Within DFT-PBEsol, orthorhombic barium metasilicate is found to have a lowest photon energy hν with α ≥ 10 μm⁻¹ of 6.001 eV, a reflectance R at λ = 589 nm of 8.446 %, a refractive index at a wavelength of 589 nm of 1.819, a k (589 nm) of 0.000, a refractive index at a wavelength of 193 nm of 2.382 and a k (193 nm) of 0.351. When BaSiO3 (P212121) is measured, the refractive index is 1.67. Within DFT (r2SCAN), Ca2RhZnO6 (C2/m) (at 5 GPa) is found to have a lowest photon energy hν with α ≥ 10 μm⁻¹ of 0.743 eV, a reflectance R at λ = 589 nm of 21.67 %, a refractive index at a wavelength of 589 nm of 1.732, a k (589 nm) of 1.175, a refractive index at a wavelength of 193 nm of 1.387 and a k (193 nm) of 0.754. Within DFT-PBEsol, Rb2CdGeSe4 (I-4) is found to have a lowest photon energy hν with α ≥ 10 μm⁻¹ of 2.257 eV, a reflectance R at λ = 589 nm of 26.76 %, a refractive index at a wavelength of 589 nm of 3.135, a k (589 nm) of 0.160, a refractive index at a wavelength of 193 nm of 1.770 and a k (193 nm) of 1.755. Zr2Pd2InP (I-42d) (+2.25% biaxial strain in the (100) plane, other dimensions held) was studied in DFT (r2SCAN), where its lowest photon energy hν with α ≥ 10 μm⁻¹ equals 1.284 eV, its reflectance R at λ = 589 nm equals 50.95 %, its refractive index at a wavelength of 589 nm equals 4.718, its k (589 nm) equals 2.404, its refractive index at a wavelength of 193 nm equals 1.851 and its k (193 nm) equals 2.556. chalcopyrite CuBSe2 (-1.5% (001) biaxial strain) was studied in DFT (r2SCAN), where its lowest photon energy hν with α ≥ 10 μm⁻¹ equals 2.716 eV, its reflectance R at λ = 589 nm equals 30.03 %, its refractive index at a wavelength of 589 nm equals 3.425, its k (589 nm) equals 0.001, its refractive index at a wavelength of 193 nm equals 2.707 and its k (193 nm) equals 1.684. Within mBJ, Ba2ZrTiO6 (P4/mmm) is found to have a lowest photon energy hν with α ≥ 10 μm⁻¹ of 3.725 eV, a reflectance R at λ = 589 nm of 15.29 %, a refractive index at a wavelength of 589 nm of 2.284, a k (589 nm) of 0.000, a refractive index at a wavelength of 193 nm of 2.364 and a k (193 nm) of 1.127. Cd3HgS4 (R3m) (+3% (11-20) biaxial strain) was studied in hybrid DFT (HSE06), where its lowest photon energy hν with α ≥ 10 μm⁻¹ equals 2.887 eV, its reflectance R at λ = 589 nm equals 19.63 %, its refractive index at a wavelength of 589 nm equals 2.541, its k (589 nm) equals 0.328, its refractive index at a wavelength of 193 nm equals 2.701 and its k (193 nm) equals 1.265. Within DFT-PBEsol, Mg2LuSbO6 (C2/m) is found to have a lowest photon energy hν with α ≥ 10 μm⁻¹ of 4.202 eV, a reflectance R at λ = 589 nm of 12.45 %, a refractive index at a wavelength of 589 nm of 2.090, a k (589 nm) of 0.000, a refractive index at a wavelength of 193 nm of 2.445 and a k (193 nm) of 0.524. CdHfF6 (Fm-3m) was studied in DFT (r2SCAN), where its lowest photon energy hν with α ≥ 10 μm⁻¹ equals 7.808 eV, its reflectance R at λ = 589 nm equals 2.856 %, its refractive index at a wavelength of 589 nm equals 1.407, its k (589 nm) equals 0.000, its refractive index at a wavelength of 193 nm equals 1.559 and its k (193 nm) equals 0.000. Ba2CuInO3S (P4/nmm) (+1.5% shear strain between [110] and [001]) was studied in DFT-PBEsol, where its lowest photon energy hν with α ≥ 10 μm⁻¹ equals 2.548 eV, its reflectance R at λ = 589 nm equals 21.32 %, its refractive index at a wavelength of 589 nm equals 2.696, its k (589 nm) equals 0.213, its refractive index at a wavelength of 193 nm equals 2.624 and its k (193 nm) equals 1.695. Within DFT (LDA), α-tin selenide (Pnma) is found to have a lowest photon energy hν with α ≥ 10 μm⁻¹ of 1.321 eV, a reflectance R at λ = 589 nm of 51.75 %, a refractive index at a wavelength of 589 nm of 4.845, a k (589 nm) of 2.449, a refractive index at a wavelength of 193 nm of 0.863 and a k (193 nm) of 2.001. Measurements on it find a refractive index of 3.8 (at 589 nm). Pb3CdSe4 (Amm2) was studied in rev-vdW-DF2, where its lowest photon energy hν with α ≥ 10 μm⁻¹ equals 1.390 eV, its reflectance R at λ = 589 nm equals 50.56 %, its refractive index at a wavelength of 589 nm equals 4.876, its refractive index at a wavelength of 193 nm equals 1.017 and its k (193 nm) equals 1.645.